When subsurface H interstitial at the Al-terminated RuAl(100) surface (7 H* per cell, areal density 9.8 nm⁻², weakest-binding one moved to its minimum-energy site 2.15–4.3 Å under the surface, other H* staying adsorbed) is calculated with rev-vdW-DF2 (remark: this method missed its lab check on pure metals), the relative energy vs. surface H is 0.71 eV.
We ran harmonic transition-state theory on r2SCAN+rVV10//rev-vdW-DF2 on dissociation of adsorbed SiH2N(CH3)2 into adsorbed SiHN(CH3)2 and an adsorbed H atom on Si-terminated IrSi(011) (axes b < a < c) (remark: the same calculation in rev-vdW-DF2 missed its lab check on barriers) and found that its log10 of the forward rate coefficient in s⁻¹ at 200 °C is 7.2, its log10 of the forward rate coefficient in s⁻¹ at 300 °C is 8.2, its log10 of the forward rate coefficient in s⁻¹ at 400 °C is 8.9 and its log10 kb (s⁻¹ per site, unit coverages) at 300 °C is 5.5.
We ran a mean-field microkinetic model on rev-vdW-DF2 (worse than guessing on published processes) on thermal ALD of NbSi2 on Si-terminated NbSi2(10-12) from NbCl5, then SiH3Cl (doses: 10 Pa for 2 s then 100 Pa for 10 s, with 5 s purges) (remark: this model missed its lab check; some by-products' volatility is assumed; whether it grows is reversed if a metal atom can join or leave the film with one halogen; saturation is unsure, as dense layers rebuild the surface; no growth of NbSi2; that may be false, as this functional puts deposition too far uphill) and found that its net growth per cycle of niobium at a deposition temperature of 100 °C is 0.00 atoms/nm² and its net growth per cycle of silicon at a deposition temperature of 100 °C is 0.00 atoms/nm².
We ran DD-PBE0 on an interstitial O2 molecule in amorphous Ga-Zn oxide (Ga:Zn = 1:1) (at a site beside a void where it rests at charge 0 as a triplet O2 molecule, with O bonded to no metal, and O bonded to Zn at 2.39 Å, Fermi level at the conduction band minimum, against O2 gas) (remark: a learned potential made the glass; not checked against measurements, and a related check on crystals missed; without dispersion; one site in one model) and found that its formation energy in charge state 0 is 0.68 eV, its formation energy in charge state -1 is -1.05 eV and its formation energy in charge state -2 is -2.09 eV.